r²SCAN+rVV10 run on Fe₅W₃ (R32) finished: enthalpy of formation = 0.24 eV/atom
LDA run on CdLaAg₂ (R3̄m) finished: volume per atom = 22.0 Å³/atom